Computed values

ScPdTlCl6 (P312)
functional: r2SCAN+rVV10 shifted to the HSE06 gap
long-wavelength refractive index: 1.94
optical permittivity ε_opt: 3.78
refractive index at 589 nm: 2.05
long-wavelength refractive-index anisotropy: 0.004
birefringence at 589 nm: 0.023
photon energy at which the direct absorption coefficient reaches 1 μm⁻¹: 2.49 eV

TiZr2HfN (P4/mmm)
functional: r²SCAN
interband contribution to ε2 at 3 eV: 14
interband contribution to ε2 at 5 eV: 8.9

CrZnTeO6 (P-31c)
functional: r²SCAN
average spin moment ms per Cr site including the moments it induces: 2 μB

Ga2Mn5Si (I4/mmm)
functional: r²SCAN
interband contribution to ε2 at 0.5 eV: 45
interband contribution to ε2 at 0.75 eV: 40
interband contribution to ε2 at 1 eV: 28
interband contribution to ε2 at 1.25 eV: 22
interband contribution to ε2 at 1.5 eV: 20
interband contribution to ε2 at 2 eV: 21

KCr2O4 (P2/m)
functional: HSE06
computed direct band gap: 0.66 eV

Al2MgTeS6 (C2/c)
functional: r²SCAN
elastic constant C46: 4.8 GPa

CuNbSc (P4/nmm)
functional: r²SCAN
elastic constant C11: 162 GPa
elastic constant C12: 63.0 GPa
elastic constant C13: 78.3 GPa
elastic constant C33: 170 GPa
elastic constant C44: 27.8 GPa
elastic constant C66: 76.8 GPa

NaMnBrF2 (P21/m)
functional: r2SCAN+U
distance between the nearest manganese and fluorine atoms: 2.03 Å
distance between the nearest sodium and fluorine atoms: 2.24 Å
distance between the nearest manganese and bromine atoms: 2.60 Å